According to r2SCAN+rVV10, a top Hf atom (originally bonded to 6 F) carrying 3 acac (the surface has 3 F fewer) on amorphous HfOF2 (a-HfOF2) (1.39 nm² cell) (remark: a state may be metastable; crowded by its periodic images; one site of one small amorphous model) has a Bader charge on Hf of 2.85 e, a sum of the Bader charges of the ligands of -1.91 e, an outward relaxation of the Hf atom of 0.18 Å, a shortest bond distance from the Hf atom to the surface of 2.06 Å and a number of remaining Hf–surface bonds of 3.
At the r2SCAN+rVV10 level, a top Hf atom (originally bonded to 6 F; already out on the surface, 6.3 Å from its lattice site) carrying 1 CO on fluorinated (-111) surface of monoclinic HfO2 with 18.3 F atoms per nm² (in a rebuilt form of the surface, 1.31 nm² cell) (remark: a state may be metastable; the surface has many rebuilt forms, and lower ones may exist; the surface is metastable, as it has a lower form) shows a Bader charge on Hf of 2.85 e, a sum of the Bader charges of the ligands of 0.08 e, an outward relaxation of the Hf atom of -0.19 Å, a shortest bond distance from the Hf atom to the surface of 2.00 Å and a number of remaining Hf–surface bonds of 3.